Q: What does PBEsol ΔSCF on r2SCAN geometries give for a Hf atom (bonded to 6 O at 2.03 to 2.17 Å; 2.0 Å from the defect's centre; 2.8 Å into the monoclinic HfO2(010) from the electrode's outer plane) at an O vacancy (1.8 Å into the monoclinic HfO2(010) from the electrode's outer plane) in a stack of monoclinic HfO₂(010) film with W(110) top and bottom electrodes and 5.6 × 10¹⁴ cm⁻² of extra oxygen (remark: atoms' shifts narrowly missed their lab check; one small model of the interface; a final state screened by an electron from the metal, up to 1 eV under the poorly screened one; the oxide's binding energies are probably too high)?
A: The Hf 4f binding-energy shift from gaseous HfF₄ (Fermi-level reference for the solid, vacuum-level reference for the gas) is -9.16 eV.

Q: What does PBEsol ΔSCF on r2SCAN geometries give for a Hf atom (bonded to 4 O at 2.02 to 2.22 Å and 1 Ti at 3.09 Å; 1.8 Å from the defect's centre; 2.5 Å into the monoclinic HfO2(001) from the electrode's outer plane) at an O vacancy (0.9 Å outside the electrode's outer plane) in a stack of metal-insulator-metal stack of monoclinic (001) HfO₂ with (111) TiN electrodes (remark: atoms' shifts narrowly missed their lab check; one small model of the interface; the oxide's binding energies are probably too high)?
A: The Hf 4f binding-energy shift from gaseous HfF₄ (Fermi-level reference for the solid, vacuum-level reference for the gas) is -9.22 eV.

Task: estimate the PBEsol ΔSCF on r2SCAN geometries result for a Hf atom (bonded to 6 O at 2.00 to 2.30 Å; bonded to the added O; 2.7 Å into the amorphous HfO2 from the electrode's outer plane) at interstitial O (1.8 Å into the amorphous HfO2 from the electrode's outer plane) in a stack of amorphous HfO2 between Ti3AlC(001) electrodes (remark: atoms' shifts narrowly missed their lab check; one small model of the interface; the stack's own moments are left out; a final state screened by an electron from the metal, up to 1 eV under the poorly screened one; the oxide's binding energies are probably too high).
Answer: Hf 4f binding-energy shift from gaseous HfF₄ (Fermi-level reference for the solid, vacuum-level reference for the gas) -8.49 eV